| compound | space group | case | theory | remark | result |
|---|---|---|---|---|---|
| Ga1 N4 Sc2 Y1 | P1 | Cm order with 46% unlike pairs | HSE | - | relative energy taking the Cm atomic ordering with 54% unlike-species pairs as zero 21.09 meV/atom |
| Br1 O4 Sc3 | P4/mmm | - | WC | doubtful | average electron effective mass 0.97 m_e |
| Co4 Hf1 In4 Ni4 Zr3 | P-43m | - | GGA-PBEsol | - | net magnetization 0.19 Bohr magnetons per atom |
| Co2 Ge1 Mo1 Si2 Ti3 | Pm | - | PBEsol+DMFT | - | largest long-lived d-shell local moment in the paramagnetic state 0.191 μB; largest instantaneous d-shell moment m_inst 1.709 μB; mass enhancement factor 1.294 |